Simulation summary

cubic Sc3Ru4Bi (Im-3m)
functional: r²SCAN+rVV10
bulk elastic modulus: 172 GPa

tetragonal Cu2ZnSiSe4 (P-42m)
functional: r2SCAN meta-GGA
bulk elastic modulus: 72 GPa